Task: estimate the DFT (PBEsol) result for Cr<sub>Mn</sub> in a sheet of VMn<sub>3</sub>Te<sub>8</sub> (1 of 9 replaced).
Answer: electron work function 4.64 eV

Task: estimate the r2SCAN meta-GGA result for TbH<sub>2</sub>O<sub>2</sub>Cl (space group P2<sub>1</sub>/m) (remark: not the ground state).
Answer: net magnetic moment μ 1.00 μB/atom

Q: What does vdW-DF3-opt2 give for Li<sub>8</sub>SrCaBi<sub>4</sub> (space group P2/m) (remark: doubtful: it includes the strain energy of another functional's geometry)?
A: The formation enthalpy is -0.70 eV per atom.

Task: estimate the BEEF-vdW result for Ba<sub>2</sub>Mg<sub>3</sub>Pt<sub>2</sub> (space group C2/m).
Answer: DOS near E<sub>F</sub> (about ±0.2 eV) 0.487 states/eV per atom

Q: What does r2SCAN meta-GGA give for Ca<sub>2</sub>RuH<sub>6</sub> (space group Fm-3m)?
A: The bulk modulus B is 62 GPa.

Q: What does DFT (PBEsol) give for NbRhAl2 (space group P4/mmm)?
A: The V/N is 14.7 Å³/atom.

Task: estimate the DFT (PBEsol) result for Cd4ZnSeTe4 (space group Cm).
Answer: computed direct band gap 0.585 eV

Q: What does WC give for Li<sub>2</sub>TlI<sub>3</sub> (space group P-4m2)?
A: The V/N is 33.8 Å³/atom.